- PbBa2S3 (No. 164): WC (remark: without LO-TO splitting) highest zone-center phonon frequency 238 cm⁻¹
- ordered Zr0.5Ti0.5Co (No. 131): PBEsol+DMFT largest lasting moment of a d shell in the paramagnet 0.544 μB, largest instantaneous moment of a d shell 1.626 μB, mass enhancement of the quasiparticles 1.798
- Ca2PbO4 (I4/mmm), on the lattice of Ca2ZrO4: DFT (PBEsol) hole mass (harmonic mean over directions) 0.573 m_e
- IrZrLiSi (No. 216): r2SCAN-L hole mass (harmonic mean over directions) 0.703 m_e